Computed values

| formula | space group | theory | remark | mixing energy relative to Ti2PSe2 and Zr2PSe2 in the R-3m structure [meV atom⁻¹] |
|---|---|---|---|---|
| ZrTi3P2Se4 | No. 6 | DFT (LDA) | doubtful: it includes the strain energy of another functional's geometry | 17.59 |